ClF5Sc2 [Amm2]; r2SCAN+rVV10; volume: 18.3 Å³/atom
Pd2Ti [Immm]; DFT-r2SCAN; net moment: 0.00 μB/atom
AgCrF6K [P2/m]; r2SCAN+U; volume: 15.5 Å³/atom
Co14Ni3Th2 [R-3m]; DFT-r2SCAN; density: 9.99 g/cm³; energy above competing phases: 58 meV/atom; cohesive energy: 4.90 eV/atom; states at Fermi level: 0.86 per eV per atom